Calculated properties

## O6 Sb2 Sn1 in R3, +1.5% uniaxial strain along [11-20]
DFT-LDA results
electron effective mass: 1.36 m_e

## 4H-GeC, +1% biaxial strain in the (0001) plane
r2SCAN meta-GGA results
electron effective mass: 0.32 m_e